First-principles data

* anatase TiO2 (I41/amd), Mn on Ti's site, charge +1, spin 2, about Cs symmetry: PBEsol on HSE06 geometries (remark: a lower, rearranged state exists; a state with opposed spins is lower; the ground state is unsure; not a gapped ground state in this method) net spin on all the Mn atoms 2.59 electrons, net spin on all the O atoms 1.34 electrons, net spin on all the Ti atoms 0.07 electrons
* sinoite (Si2N2O), point defect Mn_{Si}, charge +1, spin 1, about C1 symmetry: r²SCAN on HSE06 geometries net spin on all the Mn atoms 1.78 electrons, net spin on all the N atoms 0.11 electrons, net spin on all the O atoms 0.04 electrons, net spin on all the Si atoms 0.06 electrons